Calculated properties

GaSnNbO6 in I-4, gap: HSE06, wavelength: 193, period: 100, width: 30, height: 150 by Meep, on r²SCAN with the gap of HSE06 => wire-grid extinction ratio at 193 nm 36.4 dB, wire-grid transmittance at 193 nm 28 %
InN in F-43m, gap: HSE06, wavelength: 193, period: 100, width: 30, height: 150 by an index that was given by hand (remark: with an index that was given by hand) => wire-grid extinction ratio at 193 nm 40.5 dB, wire-grid transmittance at 193 nm 27 %, film's refractive index n at 193 nm 2.25, film's extinction coefficient k at 193 nm 1.29